Calculated properties

orthorhombic SrNbNO2 (space group Ima2, orthorhombic); PET-MAD-S 1.6 (machine-learned potential); volume: 13.5 Å³/atom
PbCd2S3 (space group P3m1); DFT-PBEsol; hole mass (harmonic mean over directions): 0.798 m_e